Calculated properties

At the r2SCAN+rVV10 level, the reaction Mo(cht)(CO)3 → MoC10H8O3* (in which its C bonds to the surface's N; Mo(cht)(CO)3 = tricarbonyl(cycloheptatriene)molybdenum) on clean TiN(100) (1.16 nm² supercell) (remark: this method missed its lab check on barriers; the adsorbed molecule has a nearly broken bond) shows an E_a from the adsorbed state of 1.29 eV.
At the DFT-r2SCAN level, O-site vacancy in 1:1 In:Ga amorphous oxide (cation atomic ratio) (N = 180 atoms, sample 1, E_F − E_CBM = 0, with respect to ½O2) (remark: a learned potential made the glass; not checked against measurements) shows a combined formation (lowest) and long-range migration energy, E_f + E_b, in the +2 charge state of 2.94 eV.
At the r2SCAN+rVV10 + transition-state theory with a kT/h prefactor level, a Ga dangling bond (backed by three As) near the interface of HfO2 on GaAs(110) (1.0 Å into the GaAs from interface 1, the upper (110) face of GaAs against HfO2, total charge 0, reaction: Ga• + H2 → Ga-H + H) (remark: one path at one site in one model; the H2 is bound to the site; the released atom ends up bonded, not free; the products have a lower arrangement; not checked against measurements) shows a log10 of the ZPE-corrected reverse rate constant in s⁻¹ at 125 °C of 8.8 and a log10 of the ZPE-corrected reverse rate constant in s⁻¹ at 400 °C of 10.7.
According to CCSD(T)//ωB97X-D3(BJ), the insertion reaction SiH3CH3 + SiH2 → CH3SiH2SiH3 in the gas phase (remark: the same calculation in ωB97M-V missed its lab check on activation energies) has a ΔH‡ (298 K, singlet path, vs. separated reactants) of -48.9 kJ mol⁻¹.
According to r2SCAN+rVV10, the reaction Si-H + HCl → Si-Cl + H2 of one molecule with one Si-H bond in a-SiCN:H (39 at.% H, Si36N22C28H54) (at one 1.5 Å bond picked for a low product, with the attacked Si bonded to 1 H, 1 N and 2 C, and the leaving H to 1 Si) (remark: the glass is a bond-switching model) has a calculated electronic gap of the cell at k = 0 before the gas molecule enters of 3.94 eV, a calculated band gap E_g of the simulation cell (Γ point, pre-reactive complex) of 3.94 eV, a calculated supercell bandgap at the Γ point in the transition state of 3.04 eV and a calculated zone-centre energy gap of the cell at the product geometry of 4.00 eV.
At the optB88-vdW//rev-vdW-DF2 level, the reaction RuCp2(g) + Al(C2H5)3(g) → RuAl(s) + 2 CpH(g) + 3 C2H4(g) + 1/2 H2(g) (remark: this method missed its lab check, putting depositions too far uphill) shows a reaction energy (electronic) of 1.42 eV, a Gibbs free energy change at 200 °C for gaseous reactants and products each at 1 bar of -1.28 eV, a Gibbs free energy change at 300 °C for gaseous reactants and products each at 1 bar of -1.79 eV and a Gibbs free energy change at 400 °C for gaseous reactants and products each at 1 bar of -2.28 eV.
According to PBE0-D3(BJ)//ωB97X-D3(BJ), the gas-phase dissociative ionization e⁻ + SiH3Me → SiH2Me⁺ + H + 2 e⁻ (remark: not checked against measurements) has a thermochemical reaction threshold ΔE(0 K) of 11.16 eV.
At the PW6B95-D3(BJ)//ωB97X-D3(BJ) level, an intermediate in the gas-phase ligand-exchange reaction Al(CH3)2Cl + Zn(C2H5)2 → Al(C2H5)(CH3)2 + Zn(C2H5)Cl (on the singlet surface, new bonds made with the old ones still present) (remark: not checked against measurements) shows a ΔH_298 with respect to the isolated reactants of -67.0 kJ mol⁻¹.